Computed values

amorphous form of InGaZnO4, O atom (bonded to 1 In and 3 Ga; 2.63 Å from the defect) (the higher in coupling of 2 such) at interstitial H (charge +1; as a hydroxyl; nearest metals Ga at 2.3 Å, In at 2.6 Å, Ga at 2.6 Å, Zn at 2.7 Å and Ga at 2.9 Å) | LAK on r2SCAN geometries (remark: such values missed their lab check; a learned potential made the glass) | ¹⁷O quadrupolar coupling constant C_Q: 2.50 MHz